Calculated properties

At the MVS level, KCaSb (space group P4/nmm) shows a computed bandgap of 2.28 eV. At the LDA level, VSe2 (vanadium diselenide) (space group #186) (in the VS2 lattice) shows a computed bandgap of 0.00 eV. According to GGA-PBEsol, Ge3Si2Sn (space group #119) (+2% strain along [001], no Poisson relaxation) has a computed bandgap of 0.15 eV. At the RS-DDH level, B2NP (space group P-4m2) (+3% biaxial strain in the (110) plane, other dimensions held) shows a computed bandgap of 1.90 eV. At the sX-LDA level, Lu2O2Se (lutetium oxyselenide) (space group #164) shows a computed bandgap of 2.63 eV. At the HSE level, ordered AlP0.4Sb0.2As0.4 (space group #5) shows a computed bandgap of 1.93 eV. At the HISS+SOC level, AuGa4Ru2 (space group #139) shows a computed bandgap of 0.00 eV. According to HSE12s, FeV2Zn5 (space group #21) (remark: doubtful: the cell isn't fully relaxed) has a computed bandgap of 0.00 eV. At the HSE12s level, InNi2Sn (space group #123) shows a computed bandgap of 0.00 eV. According to HSE06+D3(BJ), ZrTiSnS6 (space group P3m1) (+2% uniaxial strain along [11-20], other dimensions held) has a computed bandgap of 1.08 eV. According to PBEsol+DMFT, BRh6Sc2 (space group #225) has a computed bandgap of 0.00 eV. At the vdW-DF-cx level, AlLaSi (space group #194) shows a computed bandgap of 0.00 eV. According to HSE, N5Nb4V (space group #38) has a computed bandgap of 0.00 eV. According to GW (G0W0@PBEsol), Bi3In4S4Sb (space group #1) has a computed bandgap of 1.21 eV. At the HSEsol level, Sc2TeSe (space group P-6m2) (+4.5% uniaxial strain along [0001]) shows a computed bandgap of 0.00 eV. At the GGA-PBEsol level, perovskite KZnF3 (space group Pm-3m) (at 15 GPa) shows a computed bandgap of 4.08 eV. At the HSE level, ordered Ga0.25In0.75P0.25As0.75 (space group #8) shows a computed bandgap of 0.61 eV. According to M08-HX, ordered Cd0.2Zn0.8Se0.8Te0.2 (space group #160) (-1.6% biaxial strain parallel to (11-20)) has a computed bandgap of 3.21 eV. According to HSE, Ta2W2Mo (space group C2/m) has a computed bandgap of 0.00 eV. Measurements on LaPt5 (CaCu5 type, P6/mmm) find a band gap of 0 eV (a metal, no gap). At the HSE level, LaPt5 (space group Cmmm) shows a computed bandgap of 0.00 eV. According to AM05, CsF2 (space group I4/mmm) has a computed bandgap of 0.00 eV. At the HISS level, HfIn2Tl (space group #119) shows a computed bandgap of 0.00 eV. According to TASK, HgHfCl6 (space group R-3) (+3% uniaxial strain along [0001]) has a computed bandgap of 3.09 eV. At the OFR2 level, BiLa6PSe4 (space group #12) shows a computed bandgap of 0.00 eV.